compound	space group	observed	method	result
monoclinic PdPrCsO3	#12	-	hybrid DFT (HSE06)	density 6.68 g/cm³; energy above competing phases -26 meV/atom
rhombohedral PdZnF6	#148	density = 4.9 g/cm³ (LiSbF6 type, X-ray)	r2SCAN+rVV10	density 5.08 g/cm³; energy above competing phases -78 meV/atom; cohesive energy 3.33 eV/atom
tetragonal CdBeSi2As4	#82	-	DFT (r2SCAN)	density 4.64 g/cm³; energy above competing phases 44 meV/atom; cohesive energy 3.42 eV/atom
monoclinic TaErCa2O6	#14	-	DFT (r2SCAN)	density 6.75 g/cm³; energy above competing phases -5 meV/atom
Gd2RuO6	P212121	-	DFT (r2SCAN)	density 7.13 g/cm³; energy above competing phases 35 meV/atom; cohesive energy 6.02 eV/atom
trigonal V2Ba3Tl4O8TeBr2	#164	-	DFT (r2SCAN)	density 6.07 g/cm³; cohesive energy 4.78 eV/atom
PtCuZnGa	F-43m	-	r2SCAN+rVV10	density 12.05 g/cm³; cohesive energy 4.12 eV/atom; states at Fermi level 0.265 per eV per atom
monoclinic Au2PtSe4	#10	-	r2SCAN+D4	density 8.62 g/cm³; energy above competing phases 42 meV/atom; states at Fermi level 0.05 per eV per atom
hexagonal Pt4La	#191	-	DFT (r2SCAN)	density 16.23 g/cm³; energy above competing phases 115 meV/atom; cohesive energy 6.12 eV/atom; states at Fermi level 0.91 per eV per atom
monoclinic Ca3Si2Se6	#12	-	DFT (r2SCAN)	density 3.52 g/cm³; energy above competing phases 11 meV/atom; cohesive energy 4.27 eV/atom
B-Ta2O5	-	Ta2O5 (phase not stated): density = 8.2 g/cm³ (given as specific gravity), cohesive energy = 7.16 eV per atom (atomization enthalpy at 298 K, from measured heats, thermochemical cycle)	DFT (r2SCAN)	density 8.75 g/cm³; energy above competing phases -112 meV/atom; cohesive energy 7.39 eV/atom
orthorhombic MoWTe4	#59	-	vdW-DF-cx	density 8.56 g/cm³; energy above competing phases 28 meV/atom
rhombohedral Os3ReTa3Lu	#166	-	DFT (r2SCAN)	density 18.63 g/cm³; energy above competing phases 86 meV/atom; cohesive energy 7.89 eV/atom; states at Fermi level 0.36 per eV per atom
orthorhombic CoCrB	#62	-	DFT (PBEsol)	density 7.70 g/cm³; energy above competing phases -3 meV/atom; states at Fermi level 0.52 per eV per atom
trigonal Au2Rh3Sc	#164	-	DFT (r2SCAN)	density 13.14 g/cm³; energy above competing phases 76 meV/atom; cohesive energy 4.94 eV/atom; states at Fermi level 0.70 per eV per atom
HfPd7	Fm-3m	-	DFT (r2SCAN)	density 12.46 g/cm³; energy above competing phases 60 meV/atom; cohesive energy 4.82 eV/atom; states at Fermi level 0.72 per eV per atom